{"compound": "rock-salt InSe", "space_group": "Fm-3m", "system": "(100) surface", "method": "GGA-PBE", "surface energy per unit area [J/m^2]": 0.19}
{"compound": "SnSe containing 10^15.3 K atoms/cm³, grown at 320 °C and anion richness 1 (0 = anion-poor, 1 = anion-rich)", "method": "VASP (PBEsol with hybrid band edges)", "common logarithm of the number of holes per cubic centimeter": 18.12, "supersaturation (μ − μ_sat) [eV]": -0.424}
{"compound": "K4Au7Ge2", "space_group": "R-3m", "method": "GGA-PBE", "ρ_calc [g/cc]": 7.81, "ΔE vs. competing phases [meV atom⁻¹]": -49, "energy of cohesion [eV atom⁻¹]": 2.84, "Fermi-level density of states [per eV per atom]": 0.27}
{"compound": "Zn2TaN3", "space_group": "Cmc21", "method": "HSE06+D3", "ΔHf [eV atom⁻¹]": -0.58}